Relaxed structures from a DFT study of CH2OH adsorbed on Rh(111) precovered with 1.9 (EtCp) per nm²

They can include metastable forms and reference structures, such as a clean host or a free molecule. Learned potentials proposed many of the starting structures, and made any amorphous part.

A slab (C22H30ORh100), relaxed in rev-vdW-DF2 with the first 50 atoms held:
153
Lattice="13.4753 0 0 -6.7377 11.67 0 0 0 25" pbc="T T F"
Rh 0 1.556 6
Rh 2.695 1.556 6
Rh 5.39 1.556 6
Rh 8.085 1.556 6
Rh 10.78 1.556 6
Rh -1.347 3.89 6
Rh 1.348 3.89 6
Rh 4.043 3.89 6
Rh 6.738 3.89 6
Rh 9.433 3.89 6
Rh -2.695 6.224 6
Rh 0 6.224 6
Rh 2.695 6.224 6
Rh 5.39 6.224 6
Rh 8.085 6.224 6
Rh -4.043 8.558 6
Rh -1.347 8.558 6
Rh 1.348 8.558 6
Rh 4.043 8.558 6
Rh 6.738 8.558 6
Rh -5.39 10.892 6
Rh -2.695 10.892 6
Rh 0 10.892 6
Rh 2.695 10.892 6
Rh 5.39 10.892 6
Rh 1.348 0.778 8.2
Rh 4.043 0.778 8.2
Rh 6.738 0.778 8.2
Rh 9.433 0.778 8.2
Rh 12.128 0.778 8.2
Rh 0 3.112 8.2
Rh 2.695 3.112 8.2
Rh 5.39 3.112 8.2
Rh 8.085 3.112 8.2
Rh 10.78 3.112 8.2
Rh -1.347 5.446 8.2
Rh 1.348 5.446 8.2
Rh 4.043 5.446 8.2
Rh 6.738 5.446 8.2
Rh 9.433 5.446 8.2
Rh -2.695 7.78 8.2
Rh 0 7.78 8.2
Rh 2.695 7.78 8.2
Rh 5.39 7.78 8.2
Rh 8.085 7.78 8.2
Rh -4.043 10.114 8.2
Rh -1.347 10.114 8.2
Rh 1.348 10.114 8.2
Rh 4.043 10.114 8.2
Rh 6.738 10.114 8.2
Rh -0.002 4.664 10.345
Rh -1.339 7.012 10.345
Rh 5.39 0.003 10.373
Rh 10.786 0.005 10.375
Rh 13.468 0.005 10.384
Rh 1.339 2.321 10.392
Rh 4.05 2.335 10.375
Rh 6.731 2.33 10.366
Rh 9.43 2.332 10.378
Rh 12.131 2.323 10.374
Rh 2.696 4.677 10.373
Rh 5.388 4.68 10.363
Rh 8.086 4.655 10.353
Rh 10.77 4.655 10.362
Rh 1.373 6.995 10.377
Rh 4.048 7.003 10.377
Rh 6.738 6.992 10.396
Rh 9.429 7.001 10.357
Rh 0.008 9.346 10.368
Rh 2.708 9.335 10.362
Rh 5.384 9.346 10.395
Rh 8.076 9.339 10.352
Rh -2.692 9.358 10.377
Rh -4.032 11.663 10.37
Rh 1.351 11.668 10.369
Rh 2.681 1.569 12.505
Rh 8.105 1.577 12.506
Rh -1.353 3.927 12.507
Rh 1.337 3.898 12.519
Rh 4.034 3.881 12.502
Rh 6.733 3.886 12.49
Rh -2.669 6.24 12.5
Rh -0.006 6.216 12.515
Rh -1.349 8.529 12.505
Rh -4.048 8.555 12.518
Rh 1.332 8.564 12.507
Rh 6.764 8.567 12.502
Rh -5.369 10.87 12.509
Rh 2.673 10.881 12.514
Rh 10.773 1.579 12.581
Rh 8.096 6.216 12.558
Rh 4.031 8.552 12.611
Rh 0.011 10.883 12.603
Rh 0.014 1.579 12.737
Rh 5.397 1.572 12.685
Rh 9.424 3.927 12.668
Rh 5.399 6.214 12.671
Rh 5.385 10.884 12.693
Rh 2.672 6.222 12.76
Rh -2.692 10.873 12.756
C 11.258 1.323 14.626
C 9.084 4.395 14.643
C 4.102 7.947 14.639
C -0.463 11.206 14.634
C 0.075 0.745 14.748
C 6.117 1.007 14.669
C 4.716 1.328 14.721
C -0.836 1.859 14.745
C 4.851 5.695 14.709
H 9.321 6.363 14.739
C 5.289 7.063 14.667
C 6.03 11.16 14.727
C 4.64 11.524 14.673
C 3.967 0.056 14.764
C 3.374 5.694 14.761
O 8.553 5.746 14.791
C 2.913 7.06 14.783
C -1.832 10.634 14.777
H 0.202 6.113 14.933
H -1.556 8.502 14.914
H 6.912 1.665 15.029
H -1.135 3.982 14.973
H 6.268 7.394 15.023
H 1.252 8.415 14.951
H -4.079 8.882 14.952
H 3.816 10.895 15.016
H 4.303 2.257 15.119
H 8.311 3.732 15.062
H 5.452 4.868 15.092
H 6.415 10.228 15.147
H 1.074 0.802 15.185
H 10.439 1.811 15.167
H 10.025 4.313 15.21
H 2.814 4.852 15.172
H 4.123 8.867 15.235
H 0.357 10.748 15.204
H -3.772 11.66 15.192
H 0.509 3.43 15.297
C -0.552 3.162 15.444
C 1.703 7.575 15.526
C -2.017 9.325 15.506
C 0.633 6.547 15.858
C -3.45 8.956 15.864
H -0.19 7.005 16.426
H -3.485 7.987 16.384
H -1.412 9.388 16.434
H 1.042 5.72 16.459
H 2.077 8.031 16.465
H -3.912 9.706 16.525
C -0.884 3.091 16.942
H 11.527 2.864 17.104
H -0.294 2.304 17.437
H -0.663 4.048 17.435

A slab (C22H30ORh100), relaxed in rev-vdW-DF2 with the first 50 atoms held:
153
Lattice="13.4753 0 0 -6.7377 11.67 0 0 0 25" pbc="T T F"
Rh 0 1.556 6
Rh 2.695 1.556 6
Rh 5.39 1.556 6
Rh 8.085 1.556 6
Rh 10.78 1.556 6
Rh -1.347 3.89 6
Rh 1.348 3.89 6
Rh 4.043 3.89 6
Rh 6.738 3.89 6
Rh 9.433 3.89 6
Rh -2.695 6.224 6
Rh 0 6.224 6
Rh 2.695 6.224 6
Rh 5.39 6.224 6
Rh 8.085 6.224 6
Rh -4.043 8.558 6
Rh -1.347 8.558 6
Rh 1.348 8.558 6
Rh 4.043 8.558 6
Rh 6.738 8.558 6
Rh -5.39 10.892 6
Rh -2.695 10.892 6
Rh 0 10.892 6
Rh 2.695 10.892 6
Rh 5.39 10.892 6
Rh 1.348 0.778 8.2
Rh 4.043 0.778 8.2
Rh 6.738 0.778 8.2
Rh 9.433 0.778 8.2
Rh 12.128 0.778 8.2
Rh 0 3.112 8.2
Rh 2.695 3.112 8.2
Rh 5.39 3.112 8.2
Rh 8.085 3.112 8.2
Rh 10.78 3.112 8.2
Rh -1.347 5.446 8.2
Rh 1.348 5.446 8.2
Rh 4.043 5.446 8.2
Rh 6.738 5.446 8.2
Rh 9.433 5.446 8.2
Rh -2.695 7.78 8.2
Rh 0 7.78 8.2
Rh 2.695 7.78 8.2
Rh 5.39 7.78 8.2
Rh 8.085 7.78 8.2
Rh -4.043 10.114 8.2
Rh -1.347 10.114 8.2
Rh 1.348 10.114 8.2
Rh 4.043 10.114 8.2
Rh 6.738 10.114 8.2
Rh 6.736 2.336 10.341
Rh 0.005 0 10.375
Rh -1.336 2.326 10.367
Rh 1.339 2.327 10.369
Rh 4.029 2.348 10.389
Rh 9.438 2.33 10.363
Rh 0.004 4.676 10.358
Rh 2.703 4.67 10.375
Rh 5.379 4.675 10.379
Rh 8.091 4.66 10.355
Rh 10.775 4.661 10.365
Rh -4.044 7.003 10.352
Rh -1.336 7.012 10.356
Rh 1.356 7.014 10.393
Rh 4.045 6.997 10.373
Rh 6.73 6.998 10.392
Rh -2.687 9.337 10.353
Rh 0.006 9.335 10.374
Rh 2.684 9.329 10.379
Rh 5.388 9.34 10.366
Rh -5.391 9.354 10.38
Rh -4.046 11.665 10.379
Rh -1.337 11.665 10.373
Rh 1.333 11.661 10.38
Rh 4.042 11.665 10.369
Rh 2.712 1.561 12.511
Rh 5.398 1.556 12.506
Rh 8.083 1.575 12.512
Rh 10.759 1.586 12.503
Rh -1.349 3.903 12.515
Rh 1.323 3.89 12.516
Rh 6.76 3.87 12.493
Rh -2.688 6.227 12.507
Rh -0.005 6.194 12.511
Rh 8.104 6.219 12.525
Rh 6.746 8.546 12.509
Rh -4.031 8.55 12.513
Rh 4.046 8.582 12.514
Rh -2.705 10.897 12.505
Rh 2.714 10.907 12.51
Rh 2.7 6.219 12.582
Rh -1.367 8.548 12.573
Rh 5.387 10.881 12.612
Rh -0.006 1.573 12.689
Rh 4.05 3.866 12.732
Rh 9.431 3.902 12.682
Rh 5.412 6.234 12.696
Rh 1.345 8.564 12.709
Rh -5.379 10.878 12.749
Rh 0 10.915 12.743
C 3.19 5.986 14.628
C -0.961 8.808 14.613
C 5.902 11.176 14.638
C 12.768 0.979 14.68
C 0.687 1.323 14.723
C 9.289 4.165 14.729
C 3.355 4.521 14.709
C 5.506 5.47 14.727
C 4.558 6.547 14.685
C 0.394 8.23 14.676
C -0.779 10.27 14.694
C 1.463 0.066 14.76
C 4.754 4.188 14.773
H 9.541 6.107 14.753
C 1.357 9.293 14.768
C 0.625 10.585 14.821
C 7.28 10.628 14.775
H 9.874 0.215 14.897
H -3.986 8.825 14.867
H 11.967 1.627 15.04
H 0.555 7.208 15.023
H 6.987 8.502 14.95
H 1.074 2.258 15.13
H 6.301 2.751 15.114
H 8.542 3.47 15.141
H 2.568 3.875 15.103
H 10.293 3.946 15.133
O 8.864 5.477 15.099
H 6.523 5.558 15.118
H 4.758 7.556 15.054
H -1.565 10.928 15.076
H 2.474 0.029 15.169
H 7.485 1.029 15.153
H 2.39 6.467 15.198
H -1.781 8.324 15.153
H 2.358 9.178 15.189
H 5.099 10.694 15.208
H 4.666 2.117 15.319
C 5.303 2.998 15.516
C 7.479 9.325 15.514
C 7.838 0.103 15.637
C -4.557 8.937 15.813
C 9.341 0.189 15.867
H -4.516 7.978 16.35
H 9.597 1.109 16.415
H -4.044 9.698 16.423
H 2.981 11.004 16.449
H 6.915 9.409 16.466
H 7.323 0.056 16.617
C 5.403 3.261 17.026
H 6.068 4.112 17.236
H 5.806 2.38 17.547
H 4.414 3.49 17.453

A slab (C22H30ORh100), relaxed in rev-vdW-DF2 with the first 50 atoms held:
153
Lattice="13.4753 0 0 -6.7377 11.67 0 0 0 25" pbc="T T F"
Rh 0 1.556 6
Rh 2.695 1.556 6
Rh 5.39 1.556 6
Rh 8.085 1.556 6
Rh 10.78 1.556 6
Rh -1.347 3.89 6
Rh 1.348 3.89 6
Rh 4.043 3.89 6
Rh 6.738 3.89 6
Rh 9.433 3.89 6
Rh -2.695 6.224 6
Rh 0 6.224 6
Rh 2.695 6.224 6
Rh 5.39 6.224 6
Rh 8.085 6.224 6
Rh -4.043 8.558 6
Rh -1.347 8.558 6
Rh 1.348 8.558 6
Rh 4.043 8.558 6
Rh 6.738 8.558 6
Rh -5.39 10.892 6
Rh -2.695 10.892 6
Rh 0 10.892 6
Rh 2.695 10.892 6
Rh 5.39 10.892 6
Rh 1.348 0.778 8.2
Rh 4.043 0.778 8.2
Rh 6.738 0.778 8.2
Rh 9.433 0.778 8.2
Rh 12.128 0.778 8.2
Rh 0 3.112 8.2
Rh 2.695 3.112 8.2
Rh 5.39 3.112 8.2
Rh 8.085 3.112 8.2
Rh 10.78 3.112 8.2
Rh -1.347 5.446 8.2
Rh 1.348 5.446 8.2
Rh 4.043 5.446 8.2
Rh 6.738 5.446 8.2
Rh 9.433 5.446 8.2
Rh -2.695 7.78 8.2
Rh 0 7.78 8.2
Rh 2.695 7.78 8.2
Rh 5.39 7.78 8.2
Rh 8.085 7.78 8.2
Rh -4.043 10.114 8.2
Rh -1.347 10.114 8.2
Rh 1.348 10.114 8.2
Rh 4.043 10.114 8.2
Rh 6.738 10.114 8.2
Rh 5.386 4.674 10.348
Rh 5.389 0 10.375
Rh 10.794 0.001 10.382
Rh 13.468 0.004 10.375
Rh -1.348 2.345 10.363
Rh 1.353 2.347 10.384
Rh 4.05 2.323 10.362
Rh 6.728 2.324 10.363
Rh 9.43 2.338 10.368
Rh -0.002 4.668 10.377
Rh 2.682 4.663 10.371
Rh 8.09 4.659 10.358
Rh 10.778 4.661 10.379
Rh -4.037 6.999 10.363
Rh -1.335 7.002 10.366
Rh 1.334 6.998 10.372
Rh 4.031 7.019 10.38
Rh 6.749 7.005 10.388
Rh 0.003 9.347 10.364
Rh 2.706 9.331 10.371
Rh 5.389 9.338 10.373
Rh 8.078 9.334 10.358
Rh -2.696 9.355 10.383
Rh -4.038 11.659 10.374
Rh 1.352 11.666 10.371
Rh -0.007 1.545 12.503
Rh 2.687 1.562 12.501
Rh 8.108 1.582 12.506
Rh 10.769 1.585 12.526
Rh 4.045 3.894 12.504
Rh 6.709 3.894 12.497
Rh 2.701 6.231 12.504
Rh 5.374 6.194 12.505
Rh -2.701 6.251 12.492
Rh -4.054 8.56 12.518
Rh -1.343 8.551 12.506
Rh 1.345 8.571 12.514
Rh -5.373 10.896 12.505
Rh 2.677 10.908 12.511
Rh -1.353 3.877 12.608
Rh 8.076 6.219 12.557
Rh 6.736 8.554 12.589
Rh 0.011 10.886 12.604
Rh 5.397 1.574 12.683
Rh 1.352 3.879 12.729
Rh 9.406 3.918 12.683
Rh -0.006 6.244 12.702
Rh 4.035 8.548 12.735
Rh 5.392 10.915 12.697
Rh -2.697 10.878 12.768
C -0.827 4.16 14.641
C 8.999 4.411 14.645
C 6.256 8.825 14.63
C -0.465 11.211 14.635
C 6.123 1.012 14.669
C 4.724 1.34 14.725
C 0.553 3.617 14.748
C 1.473 4.726 14.742
C -0.699 5.632 14.693
C 0.696 5.983 14.729
H 9.283 6.379 14.723
C 4.879 8.276 14.745
C 6.124 10.296 14.682
C 4.728 10.642 14.735
C 3.967 0.072 14.774
O 8.501 5.78 14.774
C 3.956 9.383 14.754
C -1.836 10.647 14.784
H 5.219 6.156 14.949
H -4.041 8.849 14.909
H 0.167 1.527 15.021
H 6.921 1.669 15.022
H 8.189 3.779 15.035
H -1.514 8.534 14.957
H 6.932 10.937 15.04
H 4.324 2.277 15.118
H 2.485 4.669 15.148
H -1.499 6.272 15.068
H 1.088 6.918 15.135
H 4.332 11.576 15.139
H 2.961 0.016 15.193
H -1.625 3.661 15.204
H 7.069 8.335 15.179
H 2.948 9.328 15.172
H 0.355 10.748 15.2
H 1.855 1.999 15.27
H 9.908 4.303 15.258
H 3.568 6.685 15.313
C 4.627 6.961 15.437
C 0.815 2.314 15.456
C -2.016 9.346 15.528
C -3.451 8.95 15.844
H -3.486 7.989 16.383
H -1.443 9.435 16.474
H -3.955 9.701 16.473
C 4.99 7.017 16.928
C 0.558 2.419 16.967
H 6.061 7.222 17.069
H -0.485 2.698 17.176
H 1.209 3.18 17.423
H 4.764 6.057 17.416
H 4.42 7.807 17.442
H 0.757 1.457 17.463

A slab (C22H30ORh100), relaxed in rev-vdW-DF2 with the first 50 atoms held:
153
Lattice="13.4753 0 0 -6.7377 11.67 0 0 0 25" pbc="T T F"
Rh 0 1.556 6
Rh 2.695 1.556 6
Rh 5.39 1.556 6
Rh 8.085 1.556 6
Rh 10.78 1.556 6
Rh -1.347 3.89 6
Rh 1.348 3.89 6
Rh 4.043 3.89 6
Rh 6.738 3.89 6
Rh 9.433 3.89 6
Rh -2.695 6.224 6
Rh 0 6.224 6
Rh 2.695 6.224 6
Rh 5.39 6.224 6
Rh 8.085 6.224 6
Rh -4.043 8.558 6
Rh -1.347 8.558 6
Rh 1.348 8.558 6
Rh 4.043 8.558 6
Rh 6.738 8.558 6
Rh -5.39 10.892 6
Rh -2.695 10.892 6
Rh 0 10.892 6
Rh 2.695 10.892 6
Rh 5.39 10.892 6
Rh 1.348 0.778 8.2
Rh 4.043 0.778 8.2
Rh 6.738 0.778 8.2
Rh 9.433 0.778 8.2
Rh 12.128 0.778 8.2
Rh 0 3.112 8.2
Rh 2.695 3.112 8.2
Rh 5.39 3.112 8.2
Rh 8.085 3.112 8.2
Rh 10.78 3.112 8.2
Rh -1.347 5.446 8.2
Rh 1.348 5.446 8.2
Rh 4.043 5.446 8.2
Rh 6.738 5.446 8.2
Rh 9.433 5.446 8.2
Rh -2.695 7.78 8.2
Rh 0 7.78 8.2
Rh 2.695 7.78 8.2
Rh 5.39 7.78 8.2
Rh 8.085 7.78 8.2
Rh -4.043 10.114 8.2
Rh -1.347 10.114 8.2
Rh 1.348 10.114 8.2
Rh 4.043 10.114 8.2
Rh 6.738 10.114 8.2
Rh -0.002 4.665 10.346
Rh -1.338 7.015 10.348
Rh 10.784 0.004 10.375
Rh 13.466 0.004 10.383
Rh 1.336 2.322 10.39
Rh 4.043 2.337 10.365
Rh 6.738 2.328 10.356
Rh 9.43 2.331 10.379
Rh 12.132 2.322 10.375
Rh 2.695 4.678 10.373
Rh 5.388 4.677 10.362
Rh 8.087 4.655 10.354
Rh 10.771 4.654 10.363
Rh 1.375 6.997 10.379
Rh 4.049 7.002 10.377
Rh 6.74 6.99 10.393
Rh 9.431 7.002 10.357
Rh 2.708 9.334 10.362
Rh 5.383 9.345 10.394
Rh 8.076 9.339 10.351
Rh -2.691 9.36 10.376
Rh 0.009 9.355 10.382
Rh -4.032 11.662 10.373
Rh -1.344 11.668 10.371
Rh 1.348 11.662 10.381
Rh 2.678 1.57 12.506
Rh 8.106 1.575 12.507
Rh -1.352 3.926 12.508
Rh 1.335 3.896 12.52
Rh 4.033 3.87 12.504
Rh 6.734 3.874 12.49
Rh -2.666 6.243 12.503
Rh -0.005 6.218 12.517
Rh -1.347 8.532 12.505
Rh -4.043 8.552 12.512
Rh 1.339 8.56 12.508
Rh 6.765 8.562 12.499
Rh -5.373 10.87 12.507
Rh 2.679 10.875 12.514
Rh 5.382 1.576 12.58
Rh 10.777 1.58 12.582
Rh 8.101 6.214 12.555
Rh 4.034 8.545 12.615
Rh 0.013 1.573 12.74
Rh 9.423 3.923 12.671
Rh 5.406 6.207 12.661
Rh 0.006 10.894 12.711
Rh 5.382 10.88 12.69
Rh 2.679 6.216 12.763
Rh -2.707 10.882 12.763
C 5.387 1.099 14.62
C 11.261 1.326 14.628
C 9.089 4.393 14.647
C 4.128 7.922 14.639
C 4.218 0.198 14.725
C 6.577 0.225 14.678
C 0.07 0.716 14.748
C -0.825 1.844 14.748
C 4.888 5.673 14.699
H 9.338 6.36 14.723
C 5.32 7.044 14.661
C 6.008 11.143 14.727
C 4.624 11.526 14.672
C 3.412 5.663 14.757
O 8.567 5.747 14.796
C 2.946 7.026 14.787
C -2.078 10.5 14.829
C -0.593 10.527 14.751
H 0.222 6.119 14.902
H -4.767 9.517 14.917
H 7.547 0.582 15.031
H -1.108 3.966 14.996
H 6.299 7.377 15.013
H 1.333 8.399 14.958
H 3.792 10.903 15.008
H 3.26 0.556 15.105
H 8.313 3.732 15.063
H 5.494 4.847 15.075
H 1.073 0.752 15.18
H 10.45 1.825 15.17
H 5.383 2.057 15.153
H 10.032 4.305 15.212
H 2.858 4.817 15.167
H -2.489 8.431 15.199
H 4.146 8.841 15.238
H -0.007 9.73 15.207
H 6.377 10.207 15.15
H 0.535 3.401 15.302
C -0.526 3.14 15.456
C 1.744 7.544 15.533
C -2.725 9.411 15.657
C 0.64 6.545 15.837
C -4.227 9.535 15.883
H -0.188 7.028 16.379
H -4.483 10.473 16.401
H 1.01 5.709 16.451
H 2.118 7.979 16.483
H -4.599 8.7 16.496
H -2.21 9.418 16.64
C -0.845 3.056 16.956
H 11.567 2.832 17.126
H -0.254 2.262 17.438
H -0.616 4.008 17.456
